DFT results

crystal, space group, case, method, result
cubic BAs, F-43m, +0.8% uniaxial strain along [110], GFN1-xTB (tight binding), E(ε) − E(0) 0.822 meV/atom; uniaxial normal stress (compression negative) 2.467 GPa
Ag4TeS7, P1, "+3.6% biaxial strain in the (001) plane, other dimensions held", DFT (r2SCAN), E(ε) − E(0) 13.08 meV/atom; ⟨σ∥⟩ (tension positive) 2.235 GPa
tetragonal SrHfO3, I4/mcm, -0.75% biaxial strain in the (110) plane, PET-OMat-S (machine-learned potential), E(ε) − E(0) 1.841 meV/atom; ⟨σ∥⟩ (tension positive) -2.866 GPa
Pb2AlTaO6, Fm-3m, -1% biaxial strain in the (001) plane, WC, E(ε) − E(0) 2.406 meV/atom; ⟨σ∥⟩ (tension positive) -3.230 GPa
beta-Ge3N4, -, -2% biaxial strain in the (10-10) plane, DFT (r2SCAN), E(ε) − E(0) 11.68 meV/atom; ⟨σ∥⟩ (tension positive) -7.727 GPa
Y2C3N6, C2/m, "+2.4% biaxial strain in the (001) plane, other dimensions held", DFT (r2SCAN), E(ε) − E(0) 8.838 meV/atom; ⟨σ∥⟩ (tension positive) 4.389 GPa
InGa3P3Sb, Pm, +2.25% shear strain between [010] and [100], MACE-MPA-0 (machine-learned potential), E(ε) − E(0) 1.251 meV/atom; σ_shear 0.726 GPa
Mo2SSe2Te, R3m, +1.2% biaxial strain in the (0001) plane, MACE-MPA-0+D3(BJ) (machine-learned potential), E(ε) − E(0) 3.237 meV/atom; ⟨σ∥⟩ (tension positive) 2.117 GPa
C, Fd-3m, -0.5% uniaxial strain along [110], PET-OMat-S (machine-learned potential), E(ε) − E(0) 0.546 meV/atom; uniaxial normal stress (compression negative) -5.854 GPa
Cu3AsS4, P-43m, "+3% biaxial strain in the (111) plane, other dimensions held", hybrid DFT (HSE06), E(ε) − E(0) 16.89 meV/atom; ⟨σ∥⟩ (tension positive) 4.511 GPa
BSe, R-3m, +2% biaxial strain in the (0001) plane, r²SCAN+D3(BJ), E(ε) − E(0) 10.99 meV/atom; ⟨σ∥⟩ (tension positive) 5.291 GPa
In3Al2N2P3, R3m, +2.4% uniaxial strain along [1-100], DFT (r2SCAN), E(ε) − E(0) 3.921 meV/atom; uniaxial normal stress (compression negative) 2.869 GPa